Calculated properties

Sc3CoAl3Ge2 (P-62m)
functional: DFT-PBEsol
logarithmically averaged phonon energy ħω_log: 25.2 meV
twice the first moment of the Eliashberg function α²F(ω): 163 meV²